First-principles data

the Mn₂Au(001)/SrNiF₆(11-20) interface was studied in r2SCAN+rVV10, where its smallest cross-interface atomic separation equals 1.82 Å and its interface dipole (ID) equals -3.77 eV.
Within r2SCAN+rVV10, the TiW(100) [bcc (100)]/CaTe(100) interface is found to have a smallest cross-interface atomic separation of 2.95 Å and an interface dipole (ID) of 1.12 eV.
Within r2SCAN+rVV10, the VB₂(10-12)/CuInTe₂(110) interface is found to have a smallest cross-interface atomic separation of 2.05 Å and an interface dipole (ID) of -0.46 eV.
the PdAs₂(111)/SnSb₂Te₄(0001) interface was studied in r2SCAN+rVV10, where its smallest cross-interface atomic separation equals 2.67 Å and its interface dipole (ID) equals 0.17 eV.
the Ni₂Si(001)/BaBiO₃(111) interface was studied in r2SCAN+rVV10, where its smallest cross-interface atomic separation equals 1.62 Å and its interface dipole (ID) equals 0.44 eV.
Within r2SCAN+rVV10, the hexagonal YSi₂(10-10)/PbCl₂(100) interface is found to have a smallest cross-interface atomic separation of 2.79 Å and an interface dipole (ID) of -0.20 eV.
Within r2SCAN+rVV10, the LaPd₃(100)/Cs₂O(0001) interface is found to have a smallest cross-interface atomic separation of 3.13 Å and an interface dipole (ID) of 3.18 eV.
the ZrRh₃(100)/PdS₂(001) interface was studied in r2SCAN+rVV10, where its smallest cross-interface atomic separation equals 2.31 Å and its interface dipole (ID) equals -0.11 eV.
Within r2SCAN+rVV10, the NiAl(110)/TiS₃(001) interface is found to have a smallest cross-interface atomic separation of 2.23 Å and an interface dipole (ID) of -0.07 eV.
the Ni₃P(110)/BaHI(001) interface was studied in r2SCAN+rVV10, where its smallest cross-interface atomic separation equals 2.61 Å and its interface dipole (ID) equals 0.68 eV.
Within r2SCAN+rVV10, the BaNb₄O₆(100)/BiInO₃(110) interface is found to have a smallest cross-interface atomic separation of 1.82 Å and an interface dipole (ID) of -0.57 eV.
Within r2SCAN+rVV10, the NiSb₂(010)/WS₂(0001) interface is found to have a smallest cross-interface atomic separation of 3.13 Å and an interface dipole (ID) of -0.07 eV.
Within r2SCAN+rVV10, the NiAl(110)/Ge₂Sb₂Te₅(0001) interface is found to have a smallest cross-interface atomic separation of 2.50 Å and an interface dipole (ID) of 0.52 eV.
the IrO₂(110)/Ge(100) interface was studied in r2SCAN+rVV10, where its smallest cross-interface atomic separation equals 1.81 Å and its interface dipole (ID) equals 1.60 eV.
the PtTe(0001)/PtS(101) interface was studied in r2SCAN+rVV10, where its smallest cross-interface atomic separation equals 2.59 Å and its interface dipole (ID) equals -0.48 eV.
the Y₃Ge₅(011)/MgGeAs₂(100) interface was studied in r2SCAN+rVV10, where its smallest cross-interface atomic separation equals 2.46 Å and its interface dipole (ID) equals 0.06 eV.
Pm-3m Fe4N(111) on Fm-3m Rb2S(111) was studied in r2SCAN+rVV10, where its smallest cross-interface atomic separation equals 2.88 Å and its interface dipole (ID) equals 2.69 eV.
Within r2SCAN+rVV10, the TiAlN₂(001) [rock salt (100)]/K₂SO₄(001) interface is found to have a smallest cross-interface atomic separation of 2.44 Å and an interface dipole (ID) of 1.55 eV.
the ScS(100)/CaGeN₂(110) interface was studied in r2SCAN+rVV10, where its smallest cross-interface atomic separation equals 2.02 Å and its interface dipole (ID) equals 0.45 eV.
Within r2SCAN+rVV10, the WN(0001)/ilmenite-type CaSnO₃(0001) interface is found to have a smallest cross-interface atomic separation of 2.59 Å and an interface dipole (ID) of 2.95 eV.
Within r2SCAN+rVV10, the Re(10-10)/AlSb(110) interface is found to have a smallest cross-interface atomic separation of 2.62 Å and an interface dipole (ID) of 0.51 eV.
Within r2SCAN+rVV10, the Pd₃B(010)/Ta₃N₅(001) interface is found to have a smallest cross-interface atomic separation of 2.12 Å and an interface dipole (ID) of 0.57 eV.
Cmcm BaPd(010) on Fd-3m C(110) was studied in r2SCAN+rVV10, where its smallest cross-interface atomic separation equals 2.72 Å.
the Be(10-11)/tetragonal PbTiO₃(100) interface was studied in r2SCAN+rVV10, where its smallest cross-interface atomic separation equals 1.56 Å and its interface dipole (ID) equals 1.55 eV.